CrFeAlB2 (space group Amm2) / r2SCAN / Cr-3d N(E_F) per eV per Cr atom 0.42 / Fe-3d N(E_F) per eV per Fe atom 0.20 / Al-3p N(E_F) per eV per Al atom 0.053 / B-2p N(E_F) per eV per B atom 0.027